First-principles data

Crystal & Symmetry & Case & Method & Remark & Result \\
\hline
Co$_2$CuAl$_2$ & I4/mmm & - & rMS-RPBEl & - & magnetization M 0.50 μB per atom \\
ordered Hg$_{0.5}$Zn$_{0.5}$Se$_{0.125}$S$_{0.125}$Te$_{0.75}$ & P1 & - & PET-OMat-S+D3(BJ) (machine-learned potential) & - & cell volume per atom 29.7 A^3/atom \\
Pt$_2$CuZn & R$\bar{3}$m & point defect $\mathrm{V_{Zn}}^{0}$, 36-atom cell, from the pure elements & PET-OMAD-S (machine-learned potential) & - & energy of formation 1.17 eV \\
(100)-oriented Ir$_2$Si surface & Pnma & 7.9 Å film & r²SCAN+SOC & - & workfunction 4.98 eV \\
ordered NbAs$_{0.5}$P$_{0.5}$ & Cm & - & PET-MAD-S 1.6 (machine-learned potential) & - & bulk modulus B$_0$ 163 GPa \\
(110)-oriented Pd$_4$AgO$_8$ surface & C2/m & 10.4 Å film & GGA-PBEsol & - & mean density of states in a window of roughly ±0.2 eV centred on E$_F$ 0.631 states/eV per atom \\
MnCoGe & Cmcm & - & r²SCAN & - & calculated VBM–CBM gap 0.00 eV \\
Pd$_2$AuIn & P4/mmm & point defect $\mathrm{Zn_{Au}}$, 1 in 8 & HSE & - & substitution energy -0.42 eV \\
D022 niobium trialuminide & I4/mmm & point defect $\mathrm{Pd_{Nb}}$, 1 in 9 & GGA-PBEsol & - & substitution energy 0.73 eV \\
NbCuTe2 & P21/m & (010) surface, 5.7 Å film & SevenNet-0 (machine-learned potential) & - & E$_{surf}$ 0.38 J m-2 \\
CaAg2SiSe4 & I222 & - & SevenNet-0 (machine-learned potential) & - & lowest zone-centre optic mode frequency (negative when imaginary) 33.89 cm⁻¹ \\
LaFe$_2$ & Fd$\bar{3}$m & point defect $\mathrm{O_{i}}^{0}$, 24-atom cell, Fe-rich & HSE & doubtful: it includes the strain energy of another functional's geometry & energy of formation -1.76 eV \\
(010)-oriented Ta$_5$W surface & Cmmm & 13.8 Å film & GGA-PBEsol & - & E$_{surf}$ 2.67 J m-2 \\
K3BiO4 & P-1 & - & DFT-LDA & - & calculated lowest direct band-gap energy E$_{dir}$ 1.344 eV \\
Ga$_{12}$Sn$_3$Sb$_6$Te$_2$S & Fmm2 & - & r²SCAN & - & aggregate shear-wave velocity V$_S$ 2.344 km/s; Θ$_D$ (elastic) 253.0 K \\
(110)-oriented M-type gadolinium tantalate surface & - & 4.8 Å film & HSEsol & - & ionisation energy 6.08 eV \\